Simulation summary

Ti3NbMn4 [Pmmm, No. 47] | PET-OMat-S (machine-learned potential) | formation energy: -0.26 eV per atom
Cu2CdGeS4 [P1] | PET-MAD-S 1.6 (machine-learned potential) | formation energy: -0.53 eV per atom
Hf4InC2As [P-6m2] | MACE-MPA-0 (machine-learned potential) | formation energy: -0.87 eV per atom
Hg4CdSe4Te [Imm2, No. 44] | r2SCAN | formation energy: -0.31 eV per atom